DD-PBE0 on HSE06 geometries gives Mn on Hf's site in monoclinic HfO2 [P21/c] (charge -2, spin 5/2, about C1 symmetry, nucleus: O with 2 Hf at 1.98 to 1.99 Å and 1 Mn at 2.24 Å, 2.24 Å from the atom with the most spin) (remark: the sign means little, as η is near 1) an electric quadrupole interaction constant eQV_zz/h of O-17 of 0.63 MHz.
r2SCAN on HSE06 geometries predicts that Ge on Si's site next to P on Si's site in α-quartz SiO2 [P3221] (charge 0, spin 1/2, about C1 symmetry, nucleus: O with 1 Si at 1.60 Å and 1 Ge at 1.78 Å, 1.78 Å from the atom with the most spin, the lower in isotropic coupling's size of 2 such) (remark: this charge is never the stable one) has an electric quadrupole interaction constant eQV_zz/h of O-17 of -5.86 MHz and a spin density integrated over the atom's Voronoi cell of 0.046 electrons.